Calculated properties

With HSE06+D3, we obtain for Br₃F (space group Cmc2₁) (under 6 GPa) a volume of 22.0 A^3/atom. With HISS+SOC, we obtain for ordered AgMgInTe₀.₅Se₂.₅ (space group P1) a volume of 28.3 A^3/atom. With r²SCAN-L, we obtain for Mg2Y3Sn (space group P-3m1) a volume of 26.3 A^3/atom. Calculations on Sc₄S (space group R3̄m) (under 1 GPa) with DFT-PBEsol yield a volume of 21.5 A^3/atom.